Computed values

| crystal | space group | case | observed | method | remark | result |
|---|---|---|---|---|---|---|
| Ge3Si3N8 | Pm | Sb substituting for Ge (site 2 of 3), 1 in 6 | - | PBEsol | - | lattice parameter a 7.825 Å; cell parameter along the b axis 3.035 Å; c-axis lattice parameter 7.979 Å; mean dopant–neighbour distance over the 4 closest atoms 2.030 Å; volume change per atom 1.361 % |
| triclinic HfZrTi₂O₈ | No. 1 | - | - | LAK | doubtful: it includes the strain energy of another functional's geometry | E_f -3.63 eV atom⁻¹ |
| InGaAlP3 | Cm | (010) surface, 8.0 Å film | - | revPBE | - | CBM depth below vacuum 3.92 eV |
| zinc-blende BeS | F-43m | (110) surface, 15.5 Å film | - | HSE06@PBE | - | IP 7.08 eV |
| monoclinic ZrMoW₂Te₈ | No. 6 | - | - | optB88-vdW | doubtful: it includes the strain energy of another functional's geometry | excess enthalpy over a mechanical mixture of Pm ZrMo₃Te₈ and Pm ZrW₃Te₈ 1.910 meV/atom |
| BP | - | sheet | - | SCAN | - | CBM depth below vacuum 4.15 eV |
| orthorhombic Fe₂PtPd | No. 47 | - | - | PBEsol | - | D(E) averaged from about 0.2 eV below to about 0.2 eV above EF 0.649 states/eV per atom; Fermi-surface average of vF 4.434 10⁵ m/s; near-EF spin polarization -44.32 %; VRH shear modulus G 99.32 GPa; VRH Young's modulus 257.9 GPa; maximum site-projected spin moment 2.861 Bohr magnetons |
| monoclinic ordered Zr₀.₅Ti₀.₅O₂ | No. 11 | (010) slab, film thickness 7.7 Å | - | PBE+U | - | IP 7.23 eV |
| In2O3 | C2/m | - | In2O3 (cubic, Ia-3): band gap 2.8 eV | HSE06@PBE | - | calculated energy gap 2.45 eV |
| rhombohedral CdI₂ | No. 160 | - | CdI2 (CdI2 type, P-3m1): formation enthalpy -203 kJ/mol, or -0.701 eV/atom | SevenNet-l3i5 (machine-learned potential) | doubtful: it includes the strain energy of another functional's geometry | E_f -0.69 eV atom⁻¹ |
| rhombohedral Cd₂HgZn₂S₅ | No. 160 | (11-20) slab, film thickness 4.1 Å | - | PBE | - | surface energy σ 0.21 J m-2 |
| CsRbF2 | R-3m | - | - | HSE06@PBE | - | calculated energy gap 7.37 eV |
| trigonal Ge₅Si | No. 164 | Ge-site In (In_Ge) (site 3 of 5), 10% In doping | - | r²SCAN | doubtful | total spin magnetic moment of the cell 0.379 Bohr magnetons; maximum site-projected spin moment 0.142 Bohr magnetons |
| ZrSn₂S₆ | - | S-site P (P_S) (next to 1 Sn and 2 Zr) in a sheet, 8.33% P doping | - | LDA | - | total spin magnetic moment of the cell 1 Bohr magnetons; maximum site-projected spin moment 0.256 Bohr magnetons |
| ordered Ga₀.₅Al₀.₅N | - | film with its surfaces parallel to the (11-20) planes, approximately 8 Å thick, with B on the outermost Ga sites | - | PBE | - | nearest-neighbor distance averaged over all atoms 1.736 Å; geometric thickness (center to center of the outermost atoms) 5.893 Å; nearest-neighbour distance from a substitution site to the rest of the slab 1.458 Å |
| rhombohedral SbTiO₃ | No. 160 | (11-20) slab, film thickness 5.6 Å | - | PBEsol | - | magnetic moment 0.20 μB per atom |
| rhombohedral ordered Mg₀.₅Zn₀.₅Se | No. 160 | - | - | LDA | - | effective mass of electrons 0.11 m0 |
| Mg2Cu | Fddd | (010) surface, 4.5 Å film | - | LDA | - | vacuum work function 3.79 eV |
| rhombohedral Hf₂NP | No. 166 | (11-20) slab, film thickness 5.1 Å | - | PET-OMat-S (machine-learned potential) | - | surface energy σ 1.62 J m-2 |
| α-GeTe | R3m | - | optical gap 0.5 eV | HSE06@PBE | - | calculated energy gap 0.65 eV |
| PbSnSeTe | R3m | - | - | PBEsol | - | calculated largest energy gap near the Fermi level 0.263 eV; calculated highest occupied to lowest unoccupied eigenvalue gap 0.263 eV |
| rhombohedral ordered LiMg₀.₇₅Cd₀.₂₅ | No. 166 | - | - | LDA | - | E_f -0.14 eV atom⁻¹ |
| hexagonal Mn₃Ga | No. 194 | (0001) slab, film thickness 4.0 Å | - | LDA | - | magnetic moment 0.16 μB per atom |
| monoclinic ordered Mg₀.₂₅Cd₀.₇₅S | No. 11 | - | - | PBEsol | - | shortest interatomic contact 2.623 Å |
| orthorhombic ordered In₀.₅Al₀.₅N | No. 26 | neutral In vacancy (V_In), 32-site supercell | In0.5Al0.5N (alloy, wurtzite, P63mc): optical gap 2.56 eV (film, sputtered on sapphire, degenerate n-type 10^20-10^21 cm-3, Burstein-Moss shifted) | PBEsol | - | calculated largest energy gap near the Fermi level 0.720 eV; calculated highest occupied to lowest unoccupied eigenvalue gap 0.150 eV |
| monoclinic ordered Ge₀.₇₅Si₀.₂₅O₂ | No. 10 | O-site N (N_O) (site 3 of 4), 6.25% N doping | - | PBE | - | lattice parameter a 4.437 Å; cell parameter along the b axis 2.860 Å; c-axis lattice parameter 8.891 Å; mean dopant–neighbour distance over the 3 closest atoms 1.892 Å; volume change per atom 0.924 % |
| trigonal In₂AlP₂As | No. 156 | (11-20) slab, film thickness 8.2 Å | - | PET-OMAD-S+D3(BJ) (machine-learned potential) | - | surface energy σ 0.91 J m-2 |
| MoRe | R-3m | neutral Mo vacancy, 32-atom cell | - | PBE | - | average outward displacement of the defect's nearest neighbors -0.032 Å; maximum change in position of a host atom 0.058 Å |
| trigonal Co₂NiSi₆ | No. 164 | (10-10) slab, film thickness 13.0 Å | - | PBEsol | - | nearest-neighbor distance averaged over all atoms 2.276 Å; film thickness measured between the outermost atomic centers 11.83 Å; shortest interatomic contact 2.252 Å |
| tetragonal Sc₃In₂AlN₆ | No. 99 | neutral In vacancy (V_In) (site 2 of 2), 48-atom cell, chemical potentials of the pure elements | - | vdW-DF2 | doubtful: it includes the strain energy of another functional's geometry | ΔEf 2.17 eV |
| hexagonal ZrTi₂ | No. 187 | (11-20) slab, film thickness 9.4 Å | - | LDA | - | calculated energy gap 0.00 eV |
| Ni2GeSi | P21/m | - | - | LDA | doubtful: it includes the strain energy of another functional's geometry | E_f -0.45 eV atom⁻¹ |